First-principles data

[HSE06] TiNa2O3 (space group C2/c, #15): theoretical band gap Eg = 5.1 eV
[r²SCAN+rVV10] AuRbI2Br2 (space group P2_1/c, #14): mh* along the heaviest direction = 20.15 m₀, energy separation to the next band at the valence band maximum = 0.20 eV, minimum CB to CB+1 separation ΔE_min around the CBM = 0.00 eV, smallest separation ΔE_min to the next band for near-edge hole states = 0.00 eV, heavier-carrier mean m* = 2.58 m₀